Computed values

Calculations on the gas-phase ligand exchange MoOCl4 + AlH(CH3)2 → MoH(O)Cl3 + Al(CH3)2Cl with PW6B95-D3(BJ)//ωB97X-D3(BJ) (remark: not checked against measurements) yield a molar reaction enthalpy ΔrH at T = 298 K of -117.0 kJ/mol. Calculations on the gas-phase reaction Al(dmap)(CH3)2 → Al(CH3N(CH3)CHCH(CH3)O)(CH3) + CH4 (dmap: 1-dimethylamino-2-propoxide) with rev-vdW-DF2//PBE0-D3(BJ) (remark: not checked against measurements) yield an enthalpy change for the reaction at 298 K of 146.7 kJ/mol. With PW6B95-D3(BJ)//ωB97X-D3(BJ), we obtain for the protolytic ligand substitution of MoF6(g) with (CH3)3CNH2(g) that produces Mo((CH3)3CNH)F5(g) and releases HF(g) (remark: the same calculation in ωB97M-V missed its lab check on transition metals' reaction enthalpies) a molar reaction enthalpy ΔrH at T = 298 K of -4.9 kJ/mol. With r2SCAN+rVV10//PBE0-D3(BJ), we obtain for the gas-phase reaction CH3NCCH2 → CH2CN + CH3 an enthalpy change for the reaction at 298 K of 203.7 kJ/mol. With CCSD(T)//PBE0-D3(BJ), we obtain for the gas-phase reaction Bi(OMe)3 + NH3 → Bi(NH2)(OMe)2 + MeOH (remark: not checked against measurements) a ΔH(298 K) of reaction of 33.4 kJ/mol. Calculations on the gas-phase reaction iPr-dad → CH3CH(CH3)NCHCHNCHCH3 + CH3 (iPr-dad: 1,4-diisopropyl-1,4-diazabutadiene) with ωB97M(2)//PBE0-D3(BJ) yield an enthalpy change for the reaction at 298 K of 304.6 kJ/mol. Calculations on the gas-phase reaction cyclo[C(C(CH3)2)CHCHC(CH2)CHCH] → cyclo[C(C(CH2)(CH3))CHCHC(CH2)CHCH] + H with ωB97M-V//PBE0-D3(BJ) yield an enthalpy change for the reaction at 298 K of 275.6 kJ/mol. Calculations on the gas-phase reaction CO2 → CO + O with ωB97M(2)//PBE0-D3(BJ) (remark: not checked against measurements) yield an enthalpy change for the reaction at 298 K of 531.2 kJ/mol. With ωB97M(2)//PBE0-D3(BJ), we obtain for the gas-phase reaction SiHCl3 + NH3 → SiHCl2(NH2) + HCl a ΔH(298 K) of reaction of 21.2 kJ/mol. Calculations on the gas-phase reaction Al(CH3CH(CH2)CH3)2F → Al(CH3CH(CH2)CH3)(CH3CHCH2)F + CH3 with ωB97M-V//PBE0-D3(BJ) (remark: not checked against measurements) yield an enthalpy change for the reaction at 298 K of 328.3 kJ/mol. With PBE0-D3(BJ), we obtain for the gas-phase reaction Co(acac)2 → Co(CH3C(O)CHCO)(acac) + CH3 (acac: acetylacetonate) (remark: not checked against measurements; a ground state's spin is unsure) an enthalpy change for the reaction at 298 K of 340.8 kJ/mol and an entropy change of the reaction at 298 K and 1 bar of 171 J/(mol K). Calculations on the ligand-exchange pathway from MoBr4 + Si2H6 to MoHBr3 + SiH3SiH2Br in the gas phase with PBE0-D3(BJ)//ωB97X-D3(BJ) (remark: not checked against measurements) yield a molar reaction enthalpy ΔrH at T = 298 K of 35.1 kJ/mol. Calculations on the gas-phase reaction Ta(OEt)5 + HF → TaF(OEt)4 + EtOH with r2SCAN-D4//PBE0-D3(BJ) (remark: not checked against measurements) yield a ΔH(298 K) of reaction of -46.6 kJ/mol. Calculations on the gas-phase reaction SiI3CH2CHCH2 → SiI2CH2CHCH2 + I with optB88-vdW//PBE0-D3(BJ) (remark: not checked against measurements) yield an enthalpy change for the reaction at 298 K of 271.7 kJ/mol. With ωB97M(2)//PBE0-D3(BJ), we obtain for the gas-phase reaction ZrCl3(O2CH) → ZrHCl3 + CO2 (remark: not checked against measurements) a ΔH(298 K) of reaction of 177.9 kJ/mol. Calculations on the gas-phase reaction NiF2 + NH3 → NiF(NH2) + HF with PBE0-D3(BJ) (remark: not checked against measurements) yield a ΔH(298 K) of reaction of 29.5 kJ/mol and a ΔrS(298 K, 1 bar) of 5 J/(mol K). With ωB97M-V//PBE0-D3(BJ), we obtain for the gas-phase reaction Ti(MeCp)(OtBu)3 → Ti(MeCp)(OH)(OtBu)2 + Me2C=CH2 (remark: not checked against measurements) a ΔH(298 K) of reaction of 77.1 kJ/mol, a reaction free energy at 298 K and 1 bar of 19 kJ/mol, a reaction free energy at 500 K and 1 bar of -23 kJ/mol and a reaction free energy at 700 K and 1 bar of -65 kJ/mol. With r2SCAN-D4//ωB97X-D3(BJ), we obtain for the gas-phase oxidative addition Ru(CO)3 + NH3 → RuH(NH2)(CO)3 (remark: the same calculation in ωB97M-V missed its lab check on transition metals' reaction enthalpies) a molar reaction enthalpy ΔrH at T = 298 K of -130.5 kJ/mol. With ωB97M(2)//PBE0-D3(BJ), we obtain for the gas-phase reaction IrCl(PF3)2 + SiH4 → IrH(PF3)2 + SiH3Cl (remark: not checked against measurements) a ΔH(298 K) of reaction of 51.1 kJ/mol. Calculations on the gas-phase reaction Y(OiPr)3 + NH3 → Y(NH2)(OiPr)2 + iPrOH with r2SCAN-D4//PBE0-D3(BJ) (remark: not checked against measurements) yield a ΔH(298 K) of reaction of 81.1 kJ/mol. Calculations on the gas-phase reaction Mo(iPrCp)2H2 + H2 → Mo(iPrCp)H3 + iPrCpH with PBE0-D3(BJ) (remark: not checked against measurements; a ground state's spin is unsure) yield a ΔH(298 K) of reaction of 319.1 kJ/mol and a ΔrS(298 K, 1 bar) of 128 J/(mol K). Calculations on the gas-phase reaction Al(CH3)ClF → Al(CH3)F + Cl with ωB97M(2)//PBE0-D3(BJ) (remark: not checked against measurements) yield an enthalpy change for the reaction at 298 K of 499.0 kJ/mol. Calculations on the gas-phase reaction NiCp2 + H2 → NiCpH + CpH with CCSD(T)//PBE0-D3(BJ) (remark: not checked against measurements; a large T1 diagnostic; the program warned about an electronic state) yield a ΔH(298 K) of reaction of 195.3 kJ/mol. Calculations on the gas-phase reaction SiH2(NMe2)2 + HF → SiHF(NMe2)2 + H2 with CCSD(T)//PBE0-D3(BJ) yield a ΔH(298 K) of reaction of -152.6 kJ/mol. With ωB97M-V//ωB97X-D3(BJ), we obtain for the gas-phase silylation reaction MoF5 + SiH4 → Mo(SiH3)F4 + HF (remark: not checked against measurements) a molar reaction enthalpy ΔrH at T = 298 K of 63.7 kJ/mol, a ΔG_rxn (100 °C, 1 bar) of 58.8 kJ/mol, a ΔG_rxn (200 °C, 1 bar) of 57.3 kJ/mol, a ΔG_rxn (300 °C, 1 bar) of 55.7 kJ/mol and a ΔG_rxn (400 °C, 1 bar) of 53.8 kJ/mol. Calculations on the gas-phase reaction P(NEt2)3 → P(NHEt)(NEt2)2 + C2H4 with ωB97M(2)//PBE0-D3(BJ) (remark: not checked against measurements) yield a ΔH(298 K) of reaction of 77.3 kJ/mol. With ωB97M-V//ωB97X-D3(BJ), we obtain for vapor-phase SiH2 insertion into a bond of TaF5 producing Ta(SiH2F)F4 (remark: this method missed its lab check on transition metals' reaction enthalpies) a molar reaction enthalpy ΔrH at T = 298 K of -165.2 kJ/mol, a ΔG_rxn (100 °C, 1 bar) of -113.8 kJ/mol, a ΔG_rxn (200 °C, 1 bar) of -99.4 kJ/mol, a ΔG_rxn (300 °C, 1 bar) of -85.1 kJ/mol and a ΔG_rxn (400 °C, 1 bar) of -70.8 kJ/mol. Calculations on the gas-phase reaction RuI3 → RuI2 + I with r2SCAN-D4//PBE0-D3(BJ) (remark: not checked against measurements; spin-orbit coupling is treated only roughly) yield an enthalpy change for the reaction at 298 K of 192.5 kJ/mol. With r2SCAN-D4//ωB97X-D3(BJ), we obtain for the gas-phase addition MoO2I2 + CH3OH → MoO(CH3O)(OH)I2 (remark: not checked against measurements) a molar reaction enthalpy ΔrH at T = 298 K of -43.0 kJ/mol. Calculations on the gas-phase proton-transfer reaction SiHCl3 + HCOOH → SiHCl2OCHO + HCl with CCSD(T)//ωB97X-D3(BJ) yield a molar reaction enthalpy ΔrH at T = 298 K of -1.3 kJ/mol. With PBE0-D3(BJ), we obtain for the gas-phase reaction V(OEt)4 + H2O → V(OH)(OEt)3 + EtOH (remark: not checked against measurements) a ΔH(298 K) of reaction of 14.8 kJ/mol and a ΔrS(298 K, 1 bar) of 28 J/(mol K). Calculations on the gas-phase reaction Ge(NMe2)4 + H2O → Ge(NMe2)3(OH) + HNMe2 with CCSD(T)//PBE0-D3(BJ) (remark: not checked against measurements) yield a ΔH(298 K) of reaction of -17.5 kJ/mol.